At the r²SCAN+SOC level, Mo2TiSi3 (space group Amm2) (+0.75% uniaxial strain along [010]) shows a DOS within ~0.2 eV of EF of 0.141 states/eV per atom.
At the TASK level, B5N3P2 (space group Imm2) shows a harmonic mean of the directional hole effective masses of 0.322 m₀.
At the r²SCAN+rVV10 level, FrKBr2 (space group R-3m) shows an atomic volume of 41.8 A^3/atom.
At the DFT-PBEsol level, RbBaSb (space group P63/mmc) shows a lowest optical-branch frequency at the BZ center (negative for an imaginary mode) of 51.38 cm-1, a lattice thermal conductivity (κxx + κyy + κzz)/3 at 300 K of 1.038 W/(m K), a lattice thermal conductivity perpendicular to the c axis at 300 K of 0.989 W/(m K), a κL,c(300 K) of 1.135 W/(m K) and an isotopically pure lattice thermal conductivity κ_pure at 300 K, averaged over x, y and z of 1.041 W/(m K).
According to hybrid DFT (HSE06), Mn2WSi (space group Ama2) has a theoretical electronic band gap of 0.00 eV.
At the DFT (r2SCAN) level, Mg3ZnS3Te (space group Pm) shows an electron effective mass m* of 0.25 m₀.
According to DFT-PBEsol, Ca4Po3Te (space group Pm-3m) (+2.4% biaxial strain in the (001) plane) has a lowest optical-branch frequency at the BZ center (negative for an imaginary mode) of 38.19 cm-1, an average high-frequency dielectric constant of 7.555 and a long-wavelength refractive index n∞ averaged over polarisation directions of 2.749.
At the DFT-PBEsol level, LuCoH6 (space group R-3m) (+2.25% equibiaxial strain in (0001)) shows a static relative permittivity of 72.2.
At the HISS+SOC level, Ta3Pt (space group Pm-3n) shows an atomic volume of 17.1 A^3/atom.
At the MACE-MPA-0 (machine-learned potential) level, HfPtZn2 (space group Fm-3m) shows a modulus of rigidity (Hill average) of 32.33 GPa, a polycrystalline Young's modulus (Hill) of 90.04 GPa and a νH of 0.393.
At the DFT-PBEsol level, ZnCdHgO3 (space group P1) shows an average distance between Hg and its 4 nearest neighbours of 2.260 Å.
According to DFT (r2SCAN), TiNbMoZn (space group P4mm) (remark: without LO-TO splitting) has a highest phonon wavenumber at q = 0 (without LO–TO splitting) of 274 cm-1.